## Mg3Pd4Al2 [P-3m1], (10-10) surface, 11.3 Å film
r2SCAN results
mean NN distance: 2.588 Å
film thickness (nucleus to nucleus): 10.24 Å
minimum interatomic distance: 2.451 Å